According to an independent-particle absorption spectrum (r2SCAN, shifted to G0W0's gap), O9 Rb2 Si4 (space group P6_3/m) (gap: G0W0, wavelength: 193, thickness: 500) has a computed blueshift of the optical absorption onset from the electronic band gap of 1.29 eV, an index of refraction at 193 nm of 1.66 and an optical birefringence at 193 nm of 0.023.
At the r²SCAN level, calcium tin telluride (CaSn2Te3) (space group Cmmm) shows a theoretical density of 5.53 g cm⁻³, a formation energy with respect to competing phases of 89 meV per atom, a cohesion energy of 3.29 eV atom⁻¹ and an electronic DOS g(EF) of 0.07 per eV per atom.
According to r2SCAN+rVV10, IrN4F2 (space group I41/a) has a theoretical density of 4.54 g cm⁻³, a formation energy with respect to competing phases of -29 meV per atom and a cohesion energy of 4.72 eV atom⁻¹.
At the r²SCAN level, B2 Ba1 O4 (space group R-3) shows a heat of formation of -2.89 eV atom⁻¹.
According to r²SCAN, CsNb3O8 (space group Cmcm) has a cell volume per atom of 16.4 Å³/atom.
At the r²SCAN level, KAlTaO3F3 (space group I212121) shows a cell volume per atom of 14.4 Å³/atom.
According to r2SCAN+rVV10, Al5 As3 S3 (space group I2_12_12_1) has a net magnetic moment μ of 0.00 μB per atom.
Experiment gives Mg (P63/mmc) a density of 1.738 g/cm³ (near STP) and a cohesive energy of 1.53 eV per atom (sublimation energy). At the r2SCAN+rVV10 level, Mg (space group P-6m2) shows a theoretical density of 1.71 g cm⁻³, a formation energy with respect to competing phases of 77 meV per atom, a cohesion energy of 1.74 eV atom⁻¹ and an electronic DOS g(EF) of 0.38 per eV per atom.